Simulation summary

formula & space group & system & method & result \\
\hline
Pb$_6$CdS$_7$ & #139 & biaxial ε$_∥$ = +1%, (001) plane & DFT (PBEsol) & strain energy per atom 2.091 meV atom⁻¹; average of the two in-plane principal stresses (tension taken as positive) 1.402 GPa \\
ZrTiO4 & P-421m & -1% uniaxial strain along [001] & PET-OMat-S (machine-learned potential) & strain energy per atom 1.371 meV atom⁻¹; tension-positive uniaxial stress -3.659 GPa \\
Mg$_2$GeSiO$_6$ & #9 & under uniaxial strain of -1.2% in the [001] direction & DFT (r2SCAN) & strain energy per atom 1.172 meV atom⁻¹; tension-positive uniaxial stress -2.651 GPa \\
La$_4$Y$_3$AlO$_{12}$ & #2 & biaxial ε$_∥$ = -2.4%, (100) plane & DFT (PBEsol) & strain energy per atom 11.80 meV atom⁻¹; average of the two in-plane principal stresses (tension taken as positive) -5.667 GPa \\
MnPt$_2$Co$_3$ & #12 & uniaxial strain ∥ [010]: +1.5%, transverse dimensions constant & PET-OMat-S (machine-learned potential) & strain energy per atom 1.754 meV atom⁻¹; tension-positive uniaxial stress 3.283 GPa \\
Sr2LaWO6 & C2/m & +0.5% biaxial strain in the (001) plane & CHGNet 0.3.0 (machine-learned potential) & strain energy per atom 0.228 meV atom⁻¹; average of the two in-plane principal stresses (tension taken as positive) 0.454 GPa \\
ordered inverse spinel Zn$_2$TiO$_4$ & - & ε$_{biax}$ = +1.5% in the (001) plane, all other strains zero & DFT (r2SCAN) & strain energy per atom 5.615 meV atom⁻¹; average of the two in-plane principal stresses (tension taken as positive) 5.525 GPa \\
IrRh$_6$In & #123 & uniaxial strain ∥ [001]: +3%, transverse dimensions constant & PET-OMAD-S (machine-learned potential) & strain energy per atom 13.40 meV atom⁻¹; tension-positive uniaxial stress 9.851 GPa \\
Ba$_2$Sr$_2$Se$_3$Te & #47 & biaxial ε$_∥$ = -1%, (001) plane & SevenNet-0 (machine-learned potential) & strain energy per atom 1.587 meV atom⁻¹; average of the two in-plane principal stresses (tension taken as positive) -0.707 GPa \\
C16H4Br4N4 & P-1 & +3.6% biaxial strain in the (100) plane & PET-MAD-S 1.6+D3(BJ) (machine-learned potential) & strain energy per atom 2.800 meV atom⁻¹; average of the two in-plane principal stresses (tension taken as positive) 0.683 GPa \\
NiVO$_4$ & #74 & biaxial ε$_∥$ = +2.4%, (001) plane & CHGNet 0.3.0 (machine-learned potential) & strain energy per atom 7.430 meV atom⁻¹; average of the two in-plane principal stresses (tension taken as positive) 4.709 GPa \\
Rh$_2$Pt$_4$In$_7$Sn & #6 & uniaxial strain ∥ [100]: +1.6%, transverse dimensions constant & PET-MAD-S 1.6 (machine-learned potential) & strain energy per atom 2.233 meV atom⁻¹; tension-positive uniaxial stress 2.116 GPa \\
NiIn4Ag & P4/mmm & +1% biaxial strain in the (001) plane & MACE-MPA-0 (machine-learned potential) & strain energy per atom 0.911 meV atom⁻¹; average of the two in-plane principal stresses (tension taken as positive) 0.674 GPa \\
ordered Cd$_{0.2}$Hg$_{0.8}$Se & #82 & ε$_{biax}$ = -4.5% in the (001) plane, all other strains zero & N12 & strain energy per atom 42.45 meV atom⁻¹; average of the two in-plane principal stresses (tension taken as positive) -5.546 GPa \\
CoNi7 & Fm-3m & -1.5% biaxial strain in the (001) plane, other dimensions held & MEAM (force field) & strain energy per atom 6.897 meV atom⁻¹; average of the two in-plane principal stresses (tension taken as positive) -6.987 GPa \\
MgCdHg$_4$S$_6$ & #8 & uniaxial strain ∥ [100]: +1.6%, transverse dimensions constant & PET-OMat-S (machine-learned potential) & strain energy per atom 1.520 meV atom⁻¹; tension-positive uniaxial stress 1.162 GPa \\